Calculated properties

compound & space group & method & result \\
\hline
Nb₂Ru₃SnGe & R3m & r²SCAN & volume 16.7 Å³/atom \\
Ba2CdAs2 & Cmc21 & r²SCAN & calculated band gap 0.78 eV \\